a Si dangling bond (backed by two O and one Si) with As in place of the Si near the interface of SiO2 on Si(001) (model 2), 0.9 Å into the amorphous SiO2 from interface 1 / HISS (remark: one site in one model; the defect moves or rebonds away from this site; not checked against measurements) / passivation reaction energy (negative if exothermic) exchanging atoms with grey As and Si (Fermi level at mid-gap of Si) 2.62 eV
InGaZnO4 (R3m) with Ta on 11.1% of the Zn sites (1.4×10²¹ cm⁻³), crystal with Ga and Zn in separate layers, periodic array of neutral dopants, at the undoped r2SCAN lattice, site symmetry m, no spin-orbit coupling / DFT-r2SCAN (remark: not checked against measurements; another form is close in energy, and other methods may prefer it) / carrier group velocity at the Fermi surface divided by that of the pristine host band, corrected for the array's zone folding 1 / Bloch spectral weight of the unfolded band at the Fermi level E_F 95 % / Ta character of the band at the Fermi surface 1.6 % / projected weight of the undoped band on the atom to be replaced, at the Fermi surface 1.1 %
O vacancy near the amorphous HfO2/amorphous SiO2 interface (model 2), 1.8 Å into the amorphous HfO2 from interface 1, total charge 0, reaction: among the atoms of the O vacancy + H2, a step that breaks Hf-O, Hf-O, Hf-H, Hf-H, Hf-O and Hf-O and forms Hf-H, Hf-H, Hf-O and Hf-H / DFT-r2SCAN (remark: one path at one site in one model; a more direct path may be much lower; only H's modes are counted, with one too many at the saddle; not checked against measurements) / ZPE(TS) − ZPE(initial state), H isotope -0.053 eV / zero-point energy of the transition state minus that of the reactant state, with deuterium -0.037 eV / zero-point energy correction to the reverse barrier for hydrogen -0.023 eV / zero-point shift of the backward barrier, ²H -0.016 eV / zero-point vibrational energy (ZPVE) correction to the energy of reaction, with H -0.030 eV / reaction-energy shift from zero-point motion for ²H -0.021 eV
AlH2(acac) on Al/Ru-terminated RuAl(110), acac: acetylacetonate / optB88-vdW//rev-vdW-DF2 (remark: the same calculation in rev-vdW-DF2 missed its lab check) / binding energy to the surface (negative if bound) -3.65 eV / reaction energy to form it from solid aluminum and gaseous CH4, H2O and H2 0.24 eV